Calculated properties

## 4H-CSi, defect pair of boron incorporated on the carbon sublattice and the carbon self-interstitial (B$_{\mathrm{C}}$–C$_{\mathrm{i}}$), lowest formation energy configuration for each q
DFT-r2SCAN results
remark: not checked against measurements
relaxation volume (charge -1, Fermi level at the valence band top): 15.5 Å³
relaxation volume (charge -1, Fermi level at the conduction band bottom): 15.1 Å³
slope of the formation energy with tensile biaxial strain in the (001) plane (charge -1, Fermi level at the valence band top): -393 meV/%
slope of the formation energy with tensile strain under uniaxial stress along [100] (charge -1, Fermi level at the valence band top, minimum over orientations): -193 meV/%
slope of the formation energy with tensile strain under uniaxial stress along [100] (charge -1, Fermi level at the valence band top, maximum over orientations): -85 meV/%

## B2 AlNi [#221], palladium incorporated on the nickel sublattice (Pd$_{\mathrm{Ni}}$)
RPBE results
remark: not checked against measurements
relaxation volume: 5.4 Å³
slope of the formation energy with tensile biaxial strain in the (001) plane: -35 meV/%
slope of the formation energy with tensile strain under uniaxial stress along [100]: -10 meV/%

## monoclinic HfO$_2$, sulfur incorporated on the oxygen sublattice (S$_{\mathrm{O}}$), lowest formation energy configuration for each q
DFT-HSE06 results
remark: not checked against measurements
relaxation volume (charge -1, Fermi level at the valence band top): 7.0 Å³
relaxation volume (charge -1, Fermi level at the conduction band bottom): 6.9 Å³

## wurtzite AlN [P63mc], vacancy of N, in its lowest form at each charge
DFT-r2SCAN results
remark: the spin is unsure; not checked against measurements
relaxation volume (charge -1, Fermi level at the valence band top): 1.2 Å³
relaxation volume (charge -1, Fermi level at the conduction band bottom): -5.5 Å³
slope of the formation energy with tensile biaxial strain in the (001) plane (charge -1, Fermi level at the valence band top): -73 meV/%
slope of the formation energy with tensile strain under uniaxial stress along [100] (charge -1, Fermi level at the valence band top, minimum over orientations): -51 meV/%
slope of the formation energy with tensile strain under uniaxial stress along [100] (charge -1, Fermi level at the valence band top, maximum over orientations): 24 meV/%

## wurtzite GaN [#186], defect pair of hafnium incorporated on the gallium sublattice and a gallium vacancy (Hf$_{\mathrm{Ga}}$–V$_{\mathrm{Ga}}$), ground-state configuration along the migration path
DFT-PBEsol results
remark: a rival form or path lies close; not checked against measurements
relaxation volume (charge -2, Fermi level at the valence band top): 7.2 Å³
relaxation volume (charge -2, Fermi level at the conduction band bottom): -4.0 Å³

## β-N$_4$Si$_3$ [#176], potassium interstitial (K$_{\mathrm{i}}$), ground-state configuration along the migration path
DFT-PBEsol results
remark: not checked against measurements
relaxation volume (charge +1, Fermi level at the valence band top): 5.3 Å³
relaxation volume (charge +1, Fermi level at the conduction band bottom): 7.4 Å³

## HfZrO4 [Pc], Si on Hf's site, an ordered alloy, in its lowest form at each charge
DFT-HSE06 results
remark: not checked against measurements
relaxation volume (charge +1, Fermi level at the valence band top): 6.2 Å³
relaxation volume (charge +1, Fermi level at the conduction band bottom): 7.9 Å³

## MnP-type NiSi, palladium incorporated on the nickel sublattice (Pd$_{\mathrm{Ni}}$)
DFT-r2SCAN results
remark: not checked against measurements
relaxation volume: 6.3 Å³
slope of the formation energy with tensile biaxial strain in the (001) plane: -76 meV/%
slope of the formation energy with tensile strain under uniaxial stress along [100]: -31 meV/%

## wurtzite ZnO [P63mc], Bi on Zn's site, in its lowest form at each charge
DFT-HSE06 results
remark: not checked against measurements
relaxation volume (charge +1, Fermi level at the valence band top): 14.8 Å³
relaxation volume (charge +1, Fermi level at the conduction band bottom): 17.4 Å³
slope of the formation energy with tensile biaxial strain in the (001) plane (charge +1, Fermi level at the valence band top): -161 meV/%
slope of the formation energy with tensile strain under uniaxial stress along [100] (charge +1, Fermi level at the valence band top): -45 meV/%

## diamond cubic Si [Fd-3m], Al on Si's site next to Ga on Si's site, in its lowest form at each charge
DFT-r2SCAN results
remark: the pair may not be bound
relaxation volume (charge -2, Fermi level at the valence band top): 7.8 Å³
relaxation volume (charge -2, Fermi level at the conduction band bottom): 13.5 Å³
slope of the formation energy with tensile biaxial strain in the (001) plane (charge -2, Fermi level at the valence band top): -60 meV/%
slope of the formation energy with tensile strain under uniaxial stress along [110] (charge -2, Fermi level at the valence band top, minimum over orientations): -29 meV/%
slope of the formation energy with tensile strain under uniaxial stress along [110] (charge -2, Fermi level at the valence band top, maximum over orientations): -27 meV/%

## δ-NTi, defect pair of niobium incorporated on the titanium sublattice and a titanium vacancy (Nb$_{\mathrm{Ti}}$–V$_{\mathrm{Ti}}$), ground-state configuration along the migration path
DFT-PBEsol results
remark: not checked against measurements
relaxation volume: -0.5 Å³

## GaInO$_4$Zn [#10], defect pair of fluorine incorporated on the oxygen sublattice and lithium incorporated on the zinc sublattice (F$_{\mathrm{O}}$–Li$_{\mathrm{Zn}}$), no cation disorder, lowest-energy defect geometry at each charge
DFT-HSE06 results
remark: not checked against measurements
relaxation volume (charge +2, Fermi level at the valence band top): 6.6 Å³
relaxation volume (charge +2, Fermi level at the conduction band bottom): 14.0 Å³

## zinc-blende AlAs [F-43m], As on Al's site, in its lowest form at each charge
DFT-r2SCAN results
remark: not checked against measurements
relaxation volume (charge +1, Fermi level at the valence band top): 5.9 Å³
relaxation volume (charge +1, Fermi level at the conduction band bottom): 2.7 Å³
slope of the formation energy with tensile biaxial strain in the (001) plane (charge +1, Fermi level at the valence band top): -29 meV/%
slope of the formation energy with tensile strain under uniaxial stress along [110] (charge +1, Fermi level at the valence band top): -14 meV/%

## Ru [#194], substitutional germanium (Ge$_{\mathrm{Ru}}$)
DFT-r2SCAN results
relaxation volume (216-site supercell): 1.0 Å³
distance from the defect atom to the nearest Ru atom: 2.67 Å
Bader charge of the Ge defect atom: 0.18 e

## alpha-Al$_2$O$_3$, antimony incorporated on the aluminum sublattice (Sb$_{\mathrm{Al}}$), lowest formation energy configuration for each q
DFT-r2SCAN results
remark: not checked against measurements
relaxation volume (charge 0): 14.5 Å³
slope of the formation energy with tensile biaxial strain in the (001) plane (charge 0): -487 meV/%
slope of the formation energy with tensile strain under uniaxial stress along [100] (charge 0): -172 meV/%

## hexagonal La2O3 [P-3m1], Al on La's site next to interstitial O, in its lowest form at each charge
DD-r2SCAN results
remark: not checked against measurements
relaxation volume (charge -2, Fermi level at the valence band top): 3.6 Å³
relaxation volume (charge -2, Fermi level at the conduction band bottom): 2.6 Å³
slope of the formation energy with tensile biaxial strain in the (001) plane (charge -2, Fermi level at the valence band top): 75 meV/%
slope of the formation energy with tensile strain under uniaxial stress along [100] (charge -2, Fermi level at the valence band top, minimum over orientations): -22 meV/%
slope of the formation energy with tensile strain under uniaxial stress along [100] (charge -2, Fermi level at the valence band top, maximum over orientations): 33 meV/%

## boron nitride (BN) [F-43m], copper incorporated on the boron sublattice, ground-state configuration in each charge state
DFT-HSE06 results
remark: not checked against measurements
relaxation volume (charge -1, Fermi level at the valence band top): 9.4 Å³
relaxation volume (charge -1, Fermi level at the conduction band bottom): 8.9 Å³
slope of the formation energy with tensile biaxial strain in the (001) plane (charge -1, Fermi level at the valence band top, minimum over orientations): -442 meV/%
slope of the formation energy with tensile biaxial strain in the (001) plane (charge -1, Fermi level at the valence band top, maximum over orientations): -335 meV/%
slope of the formation energy with tensile strain under uniaxial stress along [110] (charge -1, Fermi level at the valence band top, minimum over orientations): -223 meV/%
slope of the formation energy with tensile strain under uniaxial stress along [110] (charge -1, Fermi level at the valence band top, maximum over orientations): -169 meV/%

## Si$_2$V [#180], nitrogen interstitial (N$_{\mathrm{i}}$)
DFT-r2SCAN results
relaxation volume (243-site supercell): 10.9 Å³
distance from the defect atom to the nearest Si atom: 1.71 Å
Bader charge of the N defect atom: -2.18 e

## Si$_3$W$_5$ [#140], carbon incorporated on the silicon sublattice (C$_{\mathrm{Si}}$), 4a sublattice of Si
DFT-r2SCAN results
relaxation volume (192-site supercell): -4.0 Å³
distance from the defect atom to the nearest Si atom: 1.97 Å
displacement of the C defect atom from the center of its site: 0.64 Å
Bader charge of the C defect atom: -1.72 e

## α-quartz O$_2$Si, hafnium incorporated on the silicon sublattice (Hf$_{\mathrm{Si}}$), lowest formation energy configuration for each q
DFT-r2SCAN results
remark: not checked against measurements
relaxation volume (charge 0): 21.7 Å³
slope of the formation energy with tensile biaxial strain in the (001) plane (charge 0): -91 meV/%
slope of the formation energy with tensile strain under uniaxial stress along [100] (charge 0, minimum over orientations): -66 meV/%
slope of the formation energy with tensile strain under uniaxial stress along [100] (charge 0, maximum over orientations): 19 meV/%

## bixbyite In$_2$O$_3$, defect pair of nitrogen incorporated on the oxygen sublattice and nitrogen incorporated on the oxygen sublattice (N$_{\mathrm{O}}$–N$_{\mathrm{O}}$), lowest formation energy configuration for each q
DFT-r2SCAN results
remark: not checked against measurements
relaxation volume (charge +3, Fermi level at the valence band top): 14.3 Å³
relaxation volume (charge +3, Fermi level at the conduction band bottom): 30.5 Å³

## C54 Si$_2$Ti [#70], defect pair of ruthenium incorporated on the titanium sublattice and a titanium vacancy (Ru$_{\mathrm{Ti}}$–V$_{\mathrm{Ti}}$), ground-state configuration along the migration path
DFT-r2SCAN results
remark: a rival form or path lies close; not checked against measurements
relaxation volume: -9.8 Å³

## AlRu [#221], one Cl atom captured by the Al monovacancy, chlorine with 8 Ru and 6 Al in its coordination shell
DFT-r2SCAN results
remark: rough, from a coarse k-mesh
relaxation volume: 0.9 Å³

## zircon (O$_4$SiZr), carbon interstitial (C$_{\mathrm{i}}$), ground-state configuration along the migration path
DFT-PBEsol results
remark: a rival form or path lies close; not checked against measurements
relaxation volume (charge +4, Fermi level at the valence band top): 9.5 Å³
relaxation volume (charge +4, Fermi level at the conduction band bottom): 26.0 Å³

## MgO [Fm-3m], Cr on Mg's site, in its lowest form at each charge
DD-r2SCAN results
remark: not checked against measurements
relaxation volume (charge 0): 3.2 Å³

## fluorite-type NiSi$_2$, defect pair of arsenic incorporated on the silicon sublattice and a silicon vacancy (As$_{\mathrm{Si}}$–V$_{\mathrm{Si}}$), ground-state configuration along the migration path
DFT-r2SCAN results
remark: not checked against measurements
relaxation volume: -5.3 Å³

## zinc-blende Si$_{0.5}$Ge$_{0.5}$, defect pair of phosphorus incorporated on the germanium sublattice and a silicon vacancy (P$_{\mathrm{Ge}}$–V$_{\mathrm{Si}}$), ordered phase of the alloy, minimum-energy defect configuration at each q
DFT-r2SCAN results
remark: not checked against measurements
relaxation volume (charge 0): -16.6 Å³
slope of the formation energy with tensile biaxial strain in the (001) plane (charge 0, minimum over orientations): 78 meV/%
slope of the formation energy with tensile biaxial strain in the (001) plane (charge 0, maximum over orientations): 186 meV/%
slope of the formation energy with tensile strain under uniaxial stress along [110] (charge 0, minimum over orientations): -3 meV/%
slope of the formation energy with tensile strain under uniaxial stress along [110] (charge 0, maximum over orientations): 183 meV/%

## fcc Ag, boron interstitial (B$_{\mathrm{i}}$), ground-state configuration along the migration path
DFT-r2SCAN results
remark: the same calculation in PBEsol missed its lab check
relaxation volume: 11.4 Å³

## anatase O$_2$Ti, defect pair of fluorine incorporated on the oxygen sublattice and magnesium incorporated on the titanium sublattice (F$_{\mathrm{O}}$–Mg$_{\mathrm{Ti}}$), lowest formation energy configuration for each q
DD-r2SCAN results
remark: not checked against measurements
relaxation volume (charge -1, Fermi level at the valence band top): 3.5 Å³
relaxation volume (charge -1, Fermi level at the conduction band bottom): 3.7 Å³
slope of the formation energy with tensile biaxial strain in the (001) plane (charge -1, Fermi level at the valence band top): -133 meV/%
slope of the formation energy with tensile strain under uniaxial stress along [100] (charge -1, Fermi level at the valence band top, minimum over orientations): -73 meV/%
slope of the formation energy with tensile strain under uniaxial stress along [100] (charge -1, Fermi level at the valence band top, maximum over orientations): -34 meV/%

## cubic GaP, defect pair of a gallium vacancy and the hydrogen interstitial (V$_{\mathrm{Ga}}$–H$_{\mathrm{i}}$), lowest formation energy configuration for each q
DFT-r2SCAN results
remark: not checked against measurements
relaxation volume (charge -2, Fermi level at the valence band top): -6.9 Å³
relaxation volume (charge -2, Fermi level at the conduction band bottom): -0.7 Å³
slope of the formation energy with tensile biaxial strain in the (001) plane (charge -2, Fermi level at the valence band top): 43 meV/%
slope of the formation energy with tensile strain under uniaxial stress along [110] (charge -2, Fermi level at the valence band top, minimum over orientations): 12 meV/%
slope of the formation energy with tensile strain under uniaxial stress along [110] (charge -2, Fermi level at the valence band top, maximum over orientations): 30 meV/%

## cubic O$_3$Sc$_2$, hydrogen interstitial (H$_{\mathrm{i}}$), lowest formation energy configuration for each q
DFT-HSE06 results
remark: not checked against measurements
relaxation volume (charge +1, Fermi level at the valence band top): 2.6 Å³
relaxation volume (charge +1, Fermi level at the conduction band bottom): 3.9 Å³
slope of the formation energy with tensile biaxial strain in the (001) plane (charge +1, Fermi level at the valence band top, minimum over orientations): -51 meV/%
slope of the formation energy with tensile biaxial strain in the (001) plane (charge +1, Fermi level at the valence band top, maximum over orientations): 3 meV/%
slope of the formation energy with tensile strain under uniaxial stress along [110] (charge +1, Fermi level at the valence band top, minimum over orientations): -28 meV/%
slope of the formation energy with tensile strain under uniaxial stress along [110] (charge +1, Fermi level at the valence band top, maximum over orientations): 10 meV/%

## Mo [#229], bromine interstitial (Br$_{\mathrm{i}}$), a further low-energy defect structure, 8 Mo adjacent to the Br atom, which lies 1.76 Å from the closest ideal Mo site
DFT-r2SCAN results
remark: rough, from a coarse k-mesh
relaxation volume: 25.2 Å³